Calculated properties

* bare Cu(111) surface, ordered monolayer of the phosphonic acid C2H7O3P (R-PO(OH)2 → RPO3H* + ½ H2, R = ethyl), 3.64 molecules per nm², 1 per cell: rev-vdW-DF2 (remark: this kind of calculation missed its lab check) d_SAM (top uncoated-surface atom to top adsorbate atom, excl. H) 4.5 Å